Calculated properties

Rh2PtAl (space group Cmmm) by r2SCAN -> mean Bader effective charge Q<sub>B</sub> of Rh -0.69 e, mean Bader effective charge Q<sub>B</sub> of Pt -0.55 e, mean Bader effective charge Q<sub>B</sub> of Al 1.93 e
C<sub>16</sub>H<sub>14</sub>Cl<sub>2</sub>N<sub>2</sub> (space group P-1) by r2SCAN+rVV10 -> mean Bader effective charge Q<sub>B</sub> of C 0.13 e, mean Bader effective charge Q<sub>B</sub> of H 0.05 e, mean Bader effective charge Q<sub>B</sub> of N -1.15 e, mean Bader effective charge Q<sub>B</sub> of Cl -0.27 e